Crystal & Space group & Theory & Remark & Harmonic average of the effective mass of holes over crystal directions [m₀] \\
\hline
CsRbK2Zn2O4 & No. 38 & DFT-LDA & doubtful & 1.388 \\
CuAlSeS & No. 6 & r2SCAN meta-GGA & doubtful & 1.043 \\